CuSb2F8 (space group C2/m) by r2SCAN+rVV10 -> NN Cu–F separation 1.83 Å, NN Sb–F separation 2.00 Å
Ni6Ir2Ga (space group P-1) by r2SCAN -> NN Ni–Ga separation 2.45 Å, closest Ni–Ni contact distance 2.47 Å, NN Ni–Ir separation 2.51 Å, NN Ir–Ga separation 2.56 Å
rhombohedral Cs₃CeAc₃S₈ (space group No. 166) by r2SCAN+rVV10 -> NN Ce–S separation 2.76 Å, NN Ac–S separation 2.98 Å, NN Cs–S separation 3.54 Å
cubic Zn₃BeTe₄ (space group No. 215) by r2SCAN+rVV10 -> NN Be–Te separation 2.48 Å, NN Zn–Te separation 2.63 Å
cubic Sr₂TiIrO₆ (space group No. 225) by r2SCAN -> NN Ti–O separation 1.94 Å, NN Ir–O separation 1.98 Å, NN Sr–O separation 2.77 Å
orthorhombic Tl₂AgCaBr₅ (space group No. 36) by r2SCAN+rVV10 -> NN Ag–Br separation 2.59 Å, NN Ca–Br separation 2.89 Å, NN Tl–Br separation 3.22 Å
Zr3NbCo8 (space group R3m) by r2SCAN -> closest Co–Co contact distance 2.43 Å, NN Nb–Co separation 2.79 Å, NN Zr–Co separation 2.79 Å
monoclinic Cu₂NiF₆ (space group No. 15) by r2SCAN+U -> NN Cu–F separation 1.83 Å, NN Ni–F separation 1.96 Å
SrHAsO4 (space group P2/c) by r2SCAN -> NN H–O separation 1.20 Å, NN As–O separation 1.66 Å, NN Sr–O separation 2.54 Å
orthorhombic Sr₃Mg₄In₄ (space group No. 71) by r2SCAN -> closest In–In contact distance 2.98 Å, NN Mg–In separation 2.98 Å, NN Sr–In separation 3.51 Å
rhombohedral Hf₂ZrCu₉ (space group No. 166) by r2SCAN -> closest Cu–Cu contact distance 2.44 Å, NN Hf–Cu separation 2.79 Å, NN Zr–Cu separation 2.84 Å
tetragonal Nb₂VSn (space group No. 131) by r2SCAN -> closest Nb–Nb contact distance 2.59 Å, closest V–V contact distance 2.61 Å, NN Nb–Sn separation 2.92 Å
triclinic PtC₂N₂H₈Cl₂ (space group No. 2) by r2SCAN+rVV10 -> NN N–H separation 1.02 Å, NN H–C separation 1.09 Å, NN N–Pt separation 2.04 Å, NN Pt–Cl separation 2.33 Å
rhombohedral FeNiCu₂ (space group No. 160) by r2SCAN -> NN Fe–Ni separation 2.48 Å, closest Cu–Cu contact distance 2.51 Å
rhombohedral TlNi₂SbO₆ (space group No. 146) by r2SCAN+U -> NN Sb–O separation 1.98 Å, NN Ni–O separation 2.03 Å, NN Tl–O separation 2.17 Å
triclinic Eu₂CuGe₄O₁₂ (space group No. 2) by r2SCAN -> NN Ge–O separation 1.73 Å, NN Cu–O separation 1.94 Å, NN Eu–O separation 2.30 Å
orthorhombic Nb₄Mo₁₁B₂₀ (space group No. 71) by r2SCAN -> closest B–B contact distance 1.79 Å, NN Mo–B separation 2.29 Å, NN Nb–B separation 2.40 Å
hexagonal Y₂CBi (space group No. 194) by r2SCAN -> NN Y–C separation 2.50 Å, NN Y–Bi separation 3.32 Å
BaHo2NiO5 (space group Immm) by r2SCAN+U -> NN Ni–O separation 1.88 Å, NN Ho–O separation 2.23 Å, NN Ba–O separation 2.86 Å
triclinic C₃₀H₂₈CuN₈O₆S₂ (space group No. 2) by r2SCAN+rVV10 -> NN N–H separation 1.01 Å, NN C–H separation 1.08 Å, NN C–N separation 1.18 Å, NN O–N separation 1.23 Å, NN C–O separation 1.24 Å, closest C–C contact distance 1.39 Å
orthorhombic La₂Pt₃Sb (space group No. 69) by r2SCAN -> closest Pt–Pt contact distance 2.61 Å, NN Pt–Sb separation 2.63 Å, NN La–Pt separation 3.23 Å
rhombohedral Tl₂AgCo₃F₁₂ (space group No. 166) by r2SCAN+U -> NN Co–F separation 1.84 Å, NN Ag–F separation 2.51 Å, NN Tl–F separation 2.69 Å
triclinic Sb₂XeF₁₄ (space group No. 2) by r2SCAN+rVV10 -> NN Sb–F separation 1.86 Å, NN Xe–F separation 1.86 Å
PtZnGe (space group F-43m) by r2SCAN -> NN Pt–Ge separation 2.56 Å, NN Pt–Zn separation 2.56 Å